Formula  System  Theory  Remark  Specific surface energy (mean of both faces, relative to the crystal and free O2 at 0 K) [J/m^2]  Formation energy relative to monoclinic P21/c bulk and gas-phase O2 at 0 K [meV per cation]  E_ads per O bound as peroxide (vs. bare film + O2, negative if favorable) [eV]  abs. face-to-face vacuum-level offset [eV]
a free-standing (110) film of 6 cation layers cut from tetragonal (P42/nmc) Hf0.5Zr0.5O2  indexed on a 3.6 × 3.6 × 5.2 Å cell, Hf and Zr in alternate planes, with 1 × (O added as a peroxide) on each face per 26 Å² cell  r²SCAN on r²SCAN+rVV10 geometries  not checked against measurements; it may have no barrier to the lower form; only metastable  1.84  615.8  -0.133  0.08